Simulation summary

1. θ-Ni2Si in P63/mmc: DFT (r2SCAN) lowest optical phonon at the zone centre (negative if imaginary) 120.6 cm⁻¹
2. LuScAs₂O₈ in I4̄m2, No. 119: DFT (PBEsol) lowest optical phonon at the zone centre (negative if imaginary) 84.20 cm⁻¹, mean electronic relative permittivity 3.972, long-wavelength refractive index (mean over directions) 1.993, birefringence (extraordinary less ordinary index) 0.159